Computed values

two-HF pathway for Si–O cleavage in the Si(OH)F2-OSiH3 model of SiO2 in aqueous solution, 3 further explicit waters, etchant at 1 mol/L, its parts already together, associative path by r2SCAN-D4/SMD//B3LYP-D4 (remark: this method missed its lab check) => G_rel of the reactant complex (RC) at 25 °C, with the infinitely separated reactants set to zero 21.1 kJ/mol, Gibbs free energy of the first transition state (Si-F bond formation) relative to the separated reactants at 25 °C 30.4 kJ/mol, relative free energy ΔG of the adduct IM1 at 25 °C (separated reactants taken as zero) 8.8 kJ/mol, relative Gibbs energy of TS2 (2 H transfers, 25 °C, separated reactants = 0) 22.4 kJ/mol, Gibbs free energy of the second intermediate (adduct) relative to the separated reactants at 25 °C 26.3 kJ/mol, Gibbs energy of the fourth transition state relative to the separated reactants (Si-F forms and H transfer, 25 °C) 23.6 kJ/mol
the aqueous cleavage of the Ga-N bond of Ga(OH)2(H2O)-NHGa(OH)2(H2O) (a cluster model of GaN) by water, 3 further explicit waters, in pure water, hydrolysis by ωB97M-V/C-PCM//B3LYP-D4 (remark: this method missed its lab check; includes the metal's uptake of water; the metal may hold too few waters; forms with a further bridge, which can be much lower, were left out) => G_rel of the reactant complex (RC) at 25 °C, with the infinitely separated reactants set to zero -4.6 kJ/mol, free energy barrier to Ga–N bond breaking measured from the isolated reactants at 25 °C 40.8 kJ/mol, Gibbs energy ΔG of the post-reactive complex relative to the reactants at infinite separation (25 °C) -29.1 kJ/mol
aqueous cleavage of the B-O bond of B(OH)2-OSi(OH)3 (a cluster model of borosilicate glass) by acetic acid, 3 further explicit waters, etchant at 1 mol/L, associative path by ωB97M-V/SMD//B3LYP-D4 (remark: this method missed its lab check) => G_rel of the reactant complex (RC) at 25 °C, with the infinitely separated reactants set to zero 14.9 kJ/mol, free energy of TS1 (B–O formation with H transfer) relative to the isolated reactants at 25 °C 48.0 kJ/mol, relative free energy ΔG of the adduct IM1 at 25 °C (separated reactants taken as zero) 47.6 kJ/mol, Gibbs free energy of the second intermediate (adduct) relative to the separated reactants at 25 °C 54.7 kJ/mol, relative Gibbs energy of TS3 (B-O scission, 25 °C, separated reactants = 0) 61.1 kJ/mol, Gibbs energy ΔG of the post-reactive complex relative to the reactants at infinite separation (25 °C) 44.9 kJ/mol
Al–F bond-breaking reaction of AlF2(H2O)3-F with HF in water, 3 further explicit waters, etchant at 1 mol/L, a path on which the metal first binds the new group by LC-ωPBE-D3(BJ)/SMD//B3LYP-D4 (remark: this method missed its lab check) => G_rel of the reactant complex (RC) at 25 °C, with the infinitely separated reactants set to zero 0.7 kJ/mol, free energy of TS1 (Al–F formation with H transfer) relative to the isolated reactants at 25 °C 26.2 kJ/mol, ΔG of the intermediate vs. separated reactants (bond intact, new ligand other than H2O on the metal, 25 °C) -4.6 kJ/mol, ΔG(TS2, Al–F cleavage + H transfer) vs. separated reactants at 25 °C 26.4 kJ/mol, Gibbs energy ΔG of the post-reactive complex relative to the reactants at infinite separation (25 °C) 9.4 kJ/mol
aqueous cleavage of the Hf-O bond of Hf(OH)3-OAl(OH)2(H2O) (a cluster model of doped or mixed HfO2) by H3PO4, 3 further explicit waters, etchant at 1 mol/L, a path on which the metal first binds the new group by r2SCAN-D4/SMD//B3LYP-D4 (remark: this method missed its lab check; includes the metal's uptake of water; the metal may hold too few waters; forms with a further bridge, which can be much lower, were left out) => G_rel of the reactant complex (RC) at 25 °C, with the infinitely separated reactants set to zero -44.8 kJ/mol, G_rel of the 1st intermediate (intact bond, new metal-bound group other than H2O, T = 25 °C, referenced to separated reactants) -76.3 kJ/mol, G(TS2) − G(separated reactants) for H transfer at 25 °C -53.8 kJ/mol, G(INT2) − G(separated reactants) at 25 °C (bond intact, new non-aqua ligand on the metal) -121.2 kJ/mol, relative Gibbs energy of TS3 (Hf-O scission, 25 °C, separated reactants = 0) -67.9 kJ/mol, Gibbs energy ΔG of the post-reactive complex relative to the reactants at infinite separation (25 °C) -74.3 kJ/mol
EDA-assisted Si–Si hydrolysis step in aqueous silicon etching (cluster model SiH(SiH3)2-SiH3), 3 further explicit waters, etchant at 1 mol/L, associative path by PBE0-D3(BJ)/SMD//B3LYP-D4 (remark: this method missed its lab check) => G_rel of the reactant complex (RC) at 25 °C, with the infinitely separated reactants set to zero 24.5 kJ/mol, Gibbs free energy of the first transition state (Si-O bond formation) relative to the separated reactants at 25 °C 70.9 kJ/mol, relative free energy ΔG of the adduct IM1 at 25 °C (separated reactants taken as zero) 58.3 kJ/mol, ΔG‡ measured from the separated reactants at 25 °C (TS2: Si–Si scission and H transfer) 70.4 kJ/mol, ΔG(IM2) relative to isolated reactants (bond cleaved, new group on central atom, T = 25 °C) 64.1 kJ/mol, free energy of the H-transfer transition state TS3 relative to the isolated reactants at 25 °C 72.6 kJ/mol
aqueous cleavage of the Si-Si bond of Si(SiH3)(CH3)(OH)-SiH3 (a cluster model of silicon with carbon) by HF, 3 further explicit waters, etchant at 1 mol/L, associative path by r2SCAN-D4/SMD//B3LYP-D4 (remark: this method missed its lab check) => G_rel of the reactant complex (RC) at 25 °C, with the infinitely separated reactants set to zero 16.0 kJ/mol, Gibbs free energy of the first transition state (Si-F bond formation and 2 H transfers) relative to the separated reactants at 25 °C 69.7 kJ/mol, G_rel of the intermediate (adduct, 25 °C, separated reactants as reference) 65.0 kJ/mol, Gibbs free energy of TS2 (Si–Si cleavage with 2 H transfers) relative to the separated reactants at 25 °C 87.3 kJ/mol, Gibbs energy ΔG of the post-reactive complex relative to the reactants at infinite separation (25 °C) -93.4 kJ/mol
aqueous cleavage of the Ge-Ge bond of GeH2(GeH3)-GeH3 (a cluster model of germanium) by HF with HCl, 3 further explicit waters, etchant at 1 mol/L, its parts already together, direct path with no adduct by PBE0-D3(BJ)/SMD//B3LYP-D4 (remark: this method missed its lab check) => G_rel of the reactant complex (RC) at 25 °C, with the infinitely separated reactants set to zero 29.5 kJ/mol, free-energy barrier from the separated reactants for Ge–F bond formation and Ge–Ge bond cleavage with 2 hydrogen transfers at 25 °C 161.2 kJ/mol, Gibbs energy ΔG of the post-reactive complex relative to the reactants at infinite separation (25 °C) 46.6 kJ/mol
Si-H bond oxidation by H2O2 in water (SiGe cluster model Si(GeH3)F2-H), 3 further explicit waters, etchant at 1 mol/L, multistep oxidation by ωB97M-V/C-PCM//B3LYP-D4 (remark: this method missed its lab check) => G_rel of the reactant complex (RC) at 25 °C, with the infinitely separated reactants set to zero 25.9 kJ/mol, free energy of TS1 (Si–O formation with H transfer) relative to the isolated reactants at 25 °C 38.8 kJ/mol, G_rel of the intermediate (adduct, 25 °C, separated reactants as reference) 43.9 kJ/mol, Gibbs energy ΔG of the post-reactive complex relative to the reactants at infinite separation (25 °C) -434.2 kJ/mol
Si-Si oxidation in SiH2(SiH3)-SiH3 (Si cluster model) by aqueous H2O2 + HCl, 3 further explicit waters, etchant at 1 mol/L, its parts already together, one-step oxidation by PBE0-D3(BJ)/SMD//B3LYP-D4 (remark: this method missed its lab check) => G_rel of the reactant complex (RC) at 25 °C, with the infinitely separated reactants set to zero 29.4 kJ/mol, Gibbs energy of the transition state relative to the separated reactants (2 Si-O bonds form, Si-Si breaks, O-O breaks and H transfer, 25 °C) 126.0 kJ/mol, Gibbs energy ΔG of the post-reactive complex relative to the reactants at infinite separation (25 °C) -443.6 kJ/mol
Ge–Si bond oxidation in GeH(GeH3)2-SiH3 (SiGe cluster model) by aqueous H2O2, 3 further explicit waters, etchant at 1 mol/L, multistep oxidation by ωB97M-V/C-PCM//B3LYP-D4 (remark: this method missed its lab check) => G_rel of the reactant complex (RC) at 25 °C, with the infinitely separated reactants set to zero 49.5 kJ/mol, Gibbs free energy of the first transition state (Si-O bond formation and 2 H transfers) relative to the separated reactants at 25 °C 120.1 kJ/mol, Gibbs energy change on forming the intermediate (bond not yet broken) from the isolated reactants at 25 °C 110.9 kJ/mol, Gibbs energy of the second transition state relative to the separated reactants (Ge-O forms, Ge-Si breaks, O-O breaks and 2 H transfers, 25 °C) 141.4 kJ/mol, Gibbs energy ΔG of the post-reactive complex relative to the reactants at infinite separation (25 °C) -374.8 kJ/mol
Si–Ge bond oxidation by aqueous HO2⁻ in the Si(OSiH3)2(GeH3)-GeH3 cluster model of native-oxide-covered SiGe, 3 further explicit waters, etchant at 1 mol/L, multistep oxidation by ωB97M-V/C-PCM//B3LYP-D4 (remark: this method missed its lab check) => G_rel of the reactant complex (RC) at 25 °C, with the infinitely separated reactants set to zero 32.0 kJ/mol, G_rel of the intermediate (adduct, 25 °C, separated reactants as reference) -19.4 kJ/mol, ΔG‡ of TS2 measured from the separated reactants at 25 °C (Ge–O formation with Si–Ge and O–O scission) 2.4 kJ/mol, Gibbs energy ΔG of the post-reactive complex relative to the reactants at infinite separation (25 °C) -477.0 kJ/mol